Simulation summary

| Crystal | Space group | System | Functional | Remark | Result |
|---|---|---|---|---|---|
| substitutional Pt at the Ru site 4.2 Å below the Ru/Si-terminated (110) surface of CsCl-type RuSi | - | - | RPBE on rescaled rev-vdW-DF2 geometries | the same calculation in rev-vdW-DF2 missed its lab check on pure metals | energy to replace one ruthenium atom with platinum using the elemental solids as reservoirs 0.69 eV |
| Al(N(CH3)2)2I adsorbed on Al-terminated θ-CuAl2(001) | - | - | r2SCAN+rVV10//rev-vdW-DF2 | the same calculation in rev-vdW-DF2 missed its lab check | adsorbate binding energy (negative = attractive) -3.10 eV; E_form (ref. Al(s), CH4(g), NH3(g), HI(g), H2(g)) -0.35 eV |
| bare Ru(0001) surface | - | Cl atom (bonded to Si, and to Ru of the surface) of intact adsorbed SiCl2, coverage 0.99 per nm² | RPBE ΔSCF on r2SCAN+rVV10 geometries | not checked against measurements; at best metastable, as a reacted form is lower | Cl 2p3/2 BE shift (after adding the work function of the surface without adsorbates, reference: Cl attached to Si in SiCl2 vapor) -2.43 eV |
| a polycrystalline fluorite CoSi2 interconnect line with no liner | - | trench twice as deep as wide, 295 K, diffuse walls, grains as long as the conductor is wide | r2SCAN + a Boltzmann-Landauer line model | not checked against measurements; some of the line model's inputs missed their lab checks; the grain boundaries' resistance may not be converged; a grain boundary is taken without spin, though a magnetic state lies lower; the grain boundaries' resistance may depend on the cell | total resistivity at 8 nm trench width 46.5 μΩ·cm; total resistivity at 10 nm trench width 38.9 μΩ·cm; total resistivity at 15 nm trench width 28.7 μΩ·cm; total resistivity at 20 nm trench width 23.7 μΩ·cm; total resistivity at 50 nm trench width 14.6 μΩ·cm |
| low quartz (SiO2) | - | Si-site Nb (Nb_Si), net spin 0 μB at charge +1 and 1 μB at charge 0 | HISS | this method missed its lab check | (+/0) thermodynamic transition level above the valence band edge 5.24 eV; (+/0) thermodynamic transition level below the conduction band edge 3.73 eV |
| sapphire (Al2O3) | - | vacancy–C defect pair (v_Al–C_Al), charge +1, spin 3/2, about C1 symmetry, nucleus: O with 4 Al at 1.85 to 2.07 Å, 2.44 Å from the atom with the most spin | DD-PBE0 on HSE06 geometries | a state with opposed spins is lower; the ground state is unsure | ¹⁷O Fermi contact term -7.70 MHz; oxygen-17 anisotropic hyperfine constant b, defined by A∥ = a + 2b -6.99 MHz; spin density integrated over the atom's Voronoi cell 0.118 electrons |
| pristine W(110) | - | reaction AlMe2(OiPr) → AlC4H10O* + CH3* (AlMe2(OiPr) = isopropoxodimethylaluminium) at a full inhibitor layer of butanethiol (bound by BuSH → C4H9* + S* + ½ H2; 2.7 per nm²), 1.48 nm² cell | r2SCAN+rVV10 | the inhibitors move aside, over an unknown barrier | dTS(Al–C), reacting atoms 2.71 Å; dTS(Al–W), reacting atoms 2.95 Å; dTS(C–W), reacting atoms 2.29 Å |
| Cl loss from adsorbed Mo(OH)Cl to give Mo(OH)* and Cl* on β-Mo2N(001) with Mo/N termination | - | - | RPBE//rev-vdW-DF2 | this method puts whole depositions too far uphill | energy change of the surface reaction, each species adsorbed on its own 0.35 eV |
| a-InGaZnO4 (cooling rate 3 K/ps) | - | O atom (bonded to 1 Ga and 3 Zn; 2.84 Å from the defect) at an O vacancy holding one H (charge -1; as H on metal; the missing O was bonded to 1 Ga and 3 Zn; nearest metals Zn at 2.0 Å, Ga at 2.0 Å, In at 2.1 Å, Zn at 2.8 Å and Ga at 2.9 Å) | r2SCAN meta-GGA | such values missed their lab check; a learned potential made the glass; metals trap two of the electrons, and in HSE06 such forms are almost never as stable as charge +1 | nuclear quadrupole coupling constant C_Q of ¹⁷O -2.16 MHz; asymmetry parameter η of the electric field gradient tensor 0.61 |
| gas-phase dissociation SeMe(NCO)⁺ → Se(NCO) + CH3⁺ | - | - | ωB97M-V//ωB97X-D3(BJ) | not checked against measurements | ΔE_diss(0 K) 3.82 eV |
| a free-standing (011) film of 8 cation layers cut from polar orthorhombic (Pca21) ZrO2 | - | polar axis c, with 1 × (F⁻ added on the positive face and H⁺ added on the negative face) per 38 Å² cell | PBEsol on r2SCAN+rVV10 geometries | not checked against measurements | γ_surf (mean of both faces, relative to the crystal and free HF at 0 K) 0.93 J/m^2; excess energy over the bulk monoclinic (P21/c) polymorph and free HF molecules at 0 K 325.9 meV per cation; E_rel of the parent crystal (reference: bulk monoclinic P21/c) 52.3 meV per cation |
| hydroxylated (-111) face of monoclinic-phase HfO2 bearing 2.3 terminal and 2.3 bridging OH groups per square nanometer | - | Hf atom (in Br3Hf; bonded to 3 Br, and to 3 O of the surface) of reacted HfBr4 (split into Br3Hf (on Hf and O) and Br (on Hf)), coverage 0.76 per nm² | r2SCAN ΔSCF on r2SCAN+rVV10 geometries | its lab check passed, but had no case like this; other products may be lower; less sure for a transition metal in a compound | Hf 4f7/2 chemical shift referenced to the substrate's own Hf 4f7/2 line 0.85 eV; Hf 4f7/2 CLS in the initial-state approximation, relative to the substrate peak 0.91 eV; core-hole screening contribution to the Hf 4f7/2 BE shift relative to the substrate signal -0.06 eV |
| vapor-phase elimination of atomic I from CI2 to give CI | - | - | r2SCAN-D4//ωB97X-D3(BJ) | not checked against measurements | BDE at 0 K 2.14 eV |
| β-Si3N4(0001) surface with 6.0 NH2 groups and 6.0 NH groups per nm² | - | etch step (*N)HfF3 + H2O(g) → *NH + HfF3(OH)(g) (H2O breaking the last Hf-N back bond; once the site has reacted with 2 HF; Hf in place of the reacting Si atom; the site also has a dative bond to *NH2), 1.50 nm² cell | RPBE//r2SCAN+rVV10 | not checked against measurements | energy of adsorption before reaction (negative = favourable) -0.01 eV; ΣE(isolated products) − ΣE(isolated reactants) 0.01 eV; energy of reaction from infinitely separated reactants to surface-bound products prior to desorption -0.31 eV; energy required to desorb the volatile reaction product 0.32 eV |
| gas-phase ligand exchange Rh(acac)(cod) + AlH3 → RhH(cod) + AlH2(acac) | - | acac: acetylacetonate, cod: 1,5-cyclooctadiene | transition-state theory with Eckart tunneling on ωB97M-V//ωB97X-D3(BJ) | not checked against measurements; in ωB97M-V at 300 °C it's limited by collisions, so only an upper bound; a lower saddle may exist; overstated, as the saddle lies below the reactants; the pair may be trapped as a complex | log10 k at 100 °C (high-pressure limit, k in cm³ molecule⁻¹ s⁻¹) -9.4; log10 k at 200 °C (high-pressure limit, k in cm³ molecule⁻¹ s⁻¹) -9.3; log10 k at 300 °C (high-pressure limit, k in cm³ molecule⁻¹ s⁻¹) -9.3; log10 k at 400 °C (high-pressure limit, k in cm³ molecule⁻¹ s⁻¹) -9.2 |
| t-ZrO2:Al (P42/nmc) with 6.25% Al on the cation sublattice and 1.56% charge-compensating V_O on the O sublattice | - | clamped to the polar phase's (001) plane at -2% biaxial strain, in its own lowest orientation, one quasi-random Zr30Al2O63 cell | r2SCAN+rVV10 | - | mean Born charge of aluminum 3.26 e; mean Born charge of zirconium 5.39 e; mean Born charge of oxygen -2.67 e |
| bare Mo(110) | - | 1-octanethiol adsorbed, 1.54 nm² cell, gas at 10 Pa | transition-state theory on optB88-vdW//r2SCAN+rVV10 | not checked against measurements | log10 θeq of the intact molecule at 250 °C, neglecting reactions 0.0 |
| aqueous [Zn(H2NSO3)(H2O)5]⁺ ion | - | octahedral, singlet, ligand bound by 1 amide N; ligand, in any protonation state: sulfamate | B3LYP-D4/C-PCM with no outer waters | - | d(O–H) of the most positively charged hydrogen 0.971 Å; E_ZPE 434.6 kJ mol⁻¹; coordination number of Zn 6 |
| gas-phase dissociation Hf(OtBu)3 → Hf(OtBu)2 + OtBu | - | - | ωB97M-V//ωB97X-D3(BJ) | not checked against measurements | BDE at 0 K 4.88 eV |
| β-Ga2O3 (C2/m) with Cl on 1.11% of the O sites (6.3×10²⁰ cm⁻³) | - | periodic array of neutral dopants, site beside 3 Ga (1 of them tetrahedral), at the undoped r2SCAN lattice, no spin-orbit coupling | r2SCAN meta-GGA | not checked against measurements | free-electron-to-donor ratio n/ND 1 |
| Co | P63/mmc | cleavage through a sheet of In on Co sites in the (0001) plane, 4.78 In per nm² or 1 per 4 primitive cells of the plane, neutral cell, cut between atomic planes 1.98 Å apart | DFT (PBEsol) | - | rigid decohesion energy at an opening of 0.25 Å 0.366 J/m^2; rigid decohesion energy at an opening of 0.45 Å 0.923 J/m^2; rigid decohesion energy at an opening of 0.53 Å 1.164 J/m^2; rigid decohesion energy at an opening of 0.65 Å 1.525 J/m^2; rigid decohesion energy at an opening of 0.9 Å 2.209 J/m^2; rigid decohesion energy at an opening of 1.4 Å 3.187 J/m^2 |
| amorphous In-Ga-Zn oxide (In:Ga:Zn = 1:2:1) | - | O atom (bonded to 2 Ga and 1 Zn; 3.17 Å from the defect) at an O vacancy (charge +2; the missing O was bonded to 3 Ga; nearest metals Ga at 2.5 Å, Ga at 2.7 Å, Ga at 3.3 Å, Zn at 3.3 Å and Zn at 3.4 Å) | LAK on r2SCAN geometries | such values missed their lab check; a learned potential made the glass; includes a lasting rearrangement of the glass | nuclear quadrupole coupling constant C_Q of ¹⁷O 3.86 MHz |
| Si-doped GaN (P63mc, 1.39% of N sites substituted, 6.1×10²⁰ cm⁻³) | - | periodic array of neutral dopants, at the undoped r2SCAN lattice, no spin-orbit coupling | LAK on r2SCAN geometries | not checked against measurements | conduction-band shift ΔEc relative to the undoped crystal, aligned at the host cores 0.064 eV; band-unfolding weight of the CBM state 96 %; percentage contribution of silicon to the conduction band minimum (CBM) 0.5 %; minority-spin CBM minus majority-spin CBM 0.009 eV |
| Pt | No. 225 | in shear on (001) along [100], other stresses relaxed | r2SCAN meta-GGA | a lower, probably false magnetic state was set aside; so low a stress is rough, and there may be a later peak; sensitive to the electronic smearing | true (Cauchy) shear stress when sheared by 1.4% 0.68 GPa; true (Cauchy) shear stress when sheared by 2.4% 1.09 GPa; true (Cauchy) shear stress when sheared by 3% 1.24 GPa; true (Cauchy) shear stress when sheared by 3.5% 1.34 GPa; true (Cauchy) shear stress when sheared by 4.4% 1.44 GPa; true (Cauchy) shear stress when sheared by 4.7% 1.45 GPa |
| Lu,Nb-codoped polar orthorhombic ZrO2 (Pca2₁) with 6.25% Lu and 6.25% Nb on the cation sites | - | stress-free, one quasi-random Zr28Lu2Nb2O64 cell | HSE06 hybrid DFT | not checked against measurements | Hill average of the bulk modulus, KH 198 GPa; modulus of rigidity (Hill average) 105 GPa |
| atomic H adsorbed on bare InAs(110) | - | coverage 0.64 per nm² | rev-vdW-DF2//r2SCAN+rVV10 | the same calculation in r2SCAN+rVV10 missed its lab check | electronic adsorption energy ΔE_ads, exothermic negative -1.90 eV; adsorption energy referenced to half a gas-phase H2 molecule 0.53 eV |
| Zr2Si | No. 140 | missing Zr atom (v_Zr) | r2SCAN + dilute-defect thermodynamics | not checked against measurements; it's magnetic in only some functionals | effective energy of formation of the defect at low temperature, stoichiometric crystal 3.81 eV |
| isolated neutral La–Lu atom pair | - | lowest electronic state found, positive if the Lu end is positive | scalar-relativistic r2SCAN | - | μ(R = 0.9 Å) -5.92 D; μ(R = 1 Å) -4.76 D; μ(R = 1.1 Å) -3.49 D; μ(R = 1.2 Å) -0.98 D; μ(R = 1.3 Å) -1.50 D; μ(R = 1.4 Å) -1.38 D |
| H-covered 4H-SiC(0001) | - | reaction NH3(g) + H* → NH2* + H2(g) (exchange with a surface group; the two bonds swap partners) at a surface Si atom, 0.98 nm² cell | transition-state theory on HSE06-D3(BJ)//r2SCAN+rVV10 | not checked against measurements | log₁₀ of the rate of crossing the barrier from the gas, per free site, in s⁻¹, at p = 1 Torr and T = 1100 °C -2.4; log₁₀ of the rate of crossing the barrier from the gas, per free site, in s⁻¹, at p = 1 Torr and T = 1350 °C -1.6; log₁₀ of the rate of crossing the barrier from the gas, per free site, in s⁻¹, at p = 1 Torr and T = 1600 °C -1.0 |
| amorphous phase of In-Ga-Zn-O with 5:1:3 cation stoichiometry | - | Zn atom (bonded to 4 O; 3.69 Å from the defect) at interstitial H (charge +1; as a hydroxyl; nearest metals In at 2.5 Å, In at 2.6 Å, In at 2.7 Å, In at 2.7 Å and In at 3.0 Å) | LAK on r2SCAN geometries | such values missed their lab check; a learned potential made the glass | nuclear quadrupole coupling constant C_Q of ⁶⁷Zn -15.8 MHz |
| β-ZrF4(100) with one added ZrF4 unit | - | reaction Zr* + 4 F* + C2H6(g) → ZrF3(C2H5)(g) + HF(g) at the added Zr atom (originally bonded to 6 F), 1.54 nm² cell | ωB97M-V//r2SCAN+rVV10 | r2SCAN+rVV10 missed its lab check on which materials etch | overall reaction energy, normalised to the number of atoms removed 4.45 eV |
| gadolinium-doped wurtzite AlN (33.3% of cation sites) | - | (0001) film at -1% biaxial strain, one quasi-random Al32Gd16N48 cell | r2SCAN+rVV10 | - | mass density ρ 5.566 g/cc; effective polar phonon frequency (⊥ c) 530 1/cm; effective IR-active phonon frequency for E ∥ c 459 1/cm |